Calculated properties

Q: What does DFT (PBE) give for GdTiC2 (R-3m)?
A: The crystal density is 7.23 g/cm³, the energy relative to competing phases is 328 meV per atom, the E_coh per atom is 6.40 eV per atom and the DOS at E_F is 0.50 per eV per atom.

Task: estimate the r2SCAN meta-GGA result for MgGeB2O6 (P2/c, monoclinic).
Answer: crystal density 4.12 g/cm³, energy relative to competing phases 50 meV per atom and E_coh per atom 5.93 eV per atom

Q: What does r2SCAN meta-GGA give for TiRhSn intermetallic (F-43m, cubic)?
A: The crystal density is 7.72 g/cm³, the energy relative to competing phases is 61 meV per atom, the E_coh per atom is 5.09 eV per atom and the DOS at E_F is 0.88 per eV per atom.

Q: What does r2SCAN meta-GGA give for Tl4OCNCl3 (Cm, monoclinic)?
A: The crystal density is 5.94 g/cm³, the energy relative to competing phases is 64 meV per atom and the E_coh per atom is 3.64 eV per atom.

Task: estimate the r2SCAN meta-GGA result for K2B2S3O13 (C2, monoclinic).
Answer: crystal density 2.53 g/cm³, energy relative to competing phases 42 meV per atom and E_coh per atom 4.85 eV per atom

Task: estimate the DFT (PBE) result for BaSnF6 (Fm-3m).
Answer: crystal density 3.16 g/cm³, energy relative to competing phases -143 meV per atom and E_coh per atom 4.58 eV per atom

Q: What does r2SCAN meta-GGA give for the silver gallium iodide AgGaI4 (Cmcm, orthorhombic)?
A: The crystal density is 4.98 g/cm³, the energy relative to competing phases is 44 meV per atom and the E_coh per atom is 2.27 eV per atom.

Task: estimate the r2SCAN+rVV10 result for Cs2Hg3S4 (Ibam).
Answer: crystal density 6.33 g/cm³, energy relative to competing phases -49 meV per atom and E_coh per atom 2.54 eV per atom

Task: estimate the r2SCAN meta-GGA result for the hafnium molybdenum boride Hf9Mo4B (P63/mmc, hexagonal).
Answer: crystal density 12.41 g/cm³, energy relative to competing phases -6 meV per atom, E_coh per atom 6.33 eV per atom and DOS at E_F 0.57 per eV per atom

Q: What does DFT (PBE) give for the manganese iron cobalt silicide MnFe4CoSi4 (Cm, monoclinic)?
A: The crystal density is 6.97 g/cm³, the energy relative to competing phases is 19 meV per atom, the E_coh per atom is 5.12 eV per atom and the DOS at E_F is 0.41 per eV per atom.

Task: estimate the r2SCAN meta-GGA result for the iron cobalt ruthenium germanide FeCoRuGe (P21/m, monoclinic).
Answer: crystal density 9.52 g/cm³, energy relative to competing phases 90 meV per atom, E_coh per atom 5.05 eV per atom and DOS at E_F 0.31 per eV per atom

Task: estimate the r2SCAN+rVV10 result for RbAgHgO2 (C2/c) (no spin).
Answer: crystal density 6.93 g/cm³ and E_coh per atom 2.85 eV per atom

Q: What does r2SCAN meta-GGA give for the gold chromium sulfide AuCrS2 (P63/mmc, hexagonal)?
A: The crystal density is 6.74 g/cm³ and the E_coh per atom is 3.96 eV per atom.

Task: estimate the r2SCAN meta-GGA result for Mn3Cu3GeAs2 (P-62m).
Answer: crystal density 7.19 g/cm³, E_coh per atom 3.64 eV per atom and DOS at E_F 0.23 per eV per atom

Task: estimate the r2SCAN+U result for NbMoO2F4 (C2/m).
Answer: crystal density 3.80 g/cm³

Task: estimate the r2SCAN meta-GGA result for NaCl-type LaTe.
Answer: crystal density 6.46 g/cm³, energy relative to competing phases -105 meV per atom, E_coh per atom 4.94 eV per atom and DOS at E_F 0.71 per eV per atom
In experiments on LaTe (Fm-3m), the density is 6.68 g/cm³ (cubic, theoretical density).

Q: What does r2SCAN meta-GGA give for the sodium sulfide Na2S (P4/nmm, tetragonal)?
A: The crystal density is 1.99 g/cm³, the energy relative to competing phases is 78 meV per atom and the E_coh per atom is 2.90 eV per atom.
As measured, Na2S (Fm-3m) has a density of 1.856 g/cm³ (293 K) and a cohesive energy of 2.94 eV per atom (heats of formation).

Task: estimate the r2SCAN+rVV10 result for the chromium niobium oxide CrNbO4 (I41md, tetragonal).
Answer: crystal density 5.36 g/cm³, energy relative to competing phases 11 meV per atom and E_coh per atom 6.41 eV per atom

Task: estimate the DFT (PBEsol) result for ZrNi4Ru intermetallic (F-43m, cubic).
Answer: crystal density 9.54 g/cm³ and DOS at E_F 1.28 per eV per atom

Task: estimate the r2SCAN meta-GGA result for the manganese chloride MnCl2 (P-31m, trigonal).
Answer: crystal density 3.21 g/cm³, energy relative to competing phases 21 meV per atom and E_coh per atom 3.54 eV per atom
Experimentally, MnCl2 (C19, R-3m) has a density of 2.977 g/cm³. Experimentally, MnCl2 (R-3m) has a cohesive energy of 3.475 eV per atom.

Q: What does r2SCAN meta-GGA give for the rhodium ruthenium oxide RhRuO4 (Cmmm, orthorhombic)?
A: The crystal density is 7.14 g/cm³, the E_coh per atom is 4.95 eV per atom and the DOS at E_F is 0.349 per eV per atom.

Q: What does r2SCAN+rVV10 give for KBr2F (P4/mmm, tetragonal)?
A: The crystal density is 3.41 g/cm³, the energy relative to competing phases is 25 meV per atom and the E_coh per atom is 2.66 eV per atom.

Task: estimate the DFT (PBE) result for Heusler Rh2ZrSn (Fm-3m).
Answer: crystal density 9.92 g/cm³, energy relative to competing phases -47 meV per atom, E_coh per atom 5.94 eV per atom and DOS at E_F 0.90 per eV per atom

Task: estimate the DFT (PBE) result for the lithium magnesium palladium hydride LiMgPdH6 (F-43m, cubic).
Answer: crystal density 3.33 g/cm³, energy relative to competing phases 142 meV per atom, E_coh per atom 2.38 eV per atom and DOS at E_F 0.18 per eV per atom